{"compound": "tetragonal Mg2ScSn", "space_group": "P4/mmm, no. 123", "system": "+2.4% equibiaxial strain in (001), other strain components zero", "method": "HSE06 hybrid DFT", "calculated band gap E_g [eV]": 0.00}